Simulation summary

| compound | space group | system | method | remark | result | lab value |
|---|---|---|---|---|---|---|
| CrB4 | Immm | +1.6% uniaxial strain along [100] | DFT-r2SCAN | - | first-shell B bond distance (max.) 1.860 Å; average lateral strain -0.219 % | - |
| VWSe2Te2 | P3m1 | - | DFT-HSE06 | - | largest atomic spin magnetic moment 1.315 Bohr magnetons | - |
| KAlSeTe | I2_12_12_1 | +2.4% uniaxial strain along [010] | DFT-r2SCAN | - | lattice parameter a 7.297 Å; b 7.810 Å; c 9.222 Å; density 3.446 g/cc; average nearest-neighbor distance 2.708 Å; shortest Te–neighbor distance in the first coordination shell 2.634 Å | - |
| RhCo3Zn4 | P4/mmm | on the lattice of RhPt3Zn4 | DFT-HSE06 | doubtful: the cell isn't fully relaxed | computed energy gap 0.00 eV | - |
| YCu4Ag | F-43m | on the lattice of YPd4Ag | DFT-PBEsol | - | lowest optical phonon frequency at Γ (imaginary shown as negative) 68.10 cm⁻¹; total EPC strength λ 0.490; 300 K electron mean free path 4.660 nm | - |
| V7Cr | I4/mmm | +1.5% biaxial strain in the (001) plane | DFT-r2SCAN | - | lowest optical phonon frequency at Γ (imaginary shown as negative) 145.1 cm⁻¹ | - |
| NbO | Pm-3m | +1% uniaxial strain along [111], other dimensions held | DFT (LDA) | - | mean density of states in a window of roughly ±0.2 eV centred on EF 0.401 states/eV per atom; strain energy per atom 1.453 meV atom⁻¹; axial stress under uniaxial loading (tensile positive) 4.148 GPa | - |
| ordered Na0.5Li0.5AlTe2 | I-4 | - | DFT-r2SCAN | - | mean atomic volume 32.4 Å³ per atom | - |
| La3BiSe3 | C2/m | - | DFT-r2SCAN | - | conduction-band effective mass 0.48 mₑ | - |
| SrCuTeF | P4/nmm | +2.4% uniaxial strain along [100], other dimensions held | DFT-r2SCAN | without LO-TO splitting | top zone-centre optical mode 267 cm⁻¹ | - |
| MnAl | Pm-3m | - | DFT-r2SCAN | - | lattice parameter a 3.037 Å; density 4.858 g/cc; average nearest-neighbor distance 2.630 Å; shortest Al–neighbor distance in the first coordination shell 2.630 Å; first-shell Al bond distance (max.) 2.630 Å | a = 2.98 Å (CsCl type); MnAl (τ (L1_0), P4/mmm): density 5.2 g/cm³ |
| Al3P2As | P3m1 | +1.5% uniaxial strain along [1-100], other dimensions held | HSE06+BSE | - | refractive index n at 589 nm with electron-hole interaction 3.231 | - |
| In4N2PSb | P3m1 | -2% biaxial strain in the (0001) plane | HSEsol | - | mean atomic volume 20.8 Å³ per atom | - |
| ordered In0.4Ga0.2Al0.4Sb | Imm2 | - | DFT (LDA) | - | ΔHf -0.12 eV per atom | - |
| RbC | Immm | - | MS1 | - | mean atomic volume 31.2 Å³ per atom | - |
| CsLi2VO4 | I-42m | - | LDA+U | doubtful | harmonic mean of the directional hole effective masses 1.415 mₑ | - |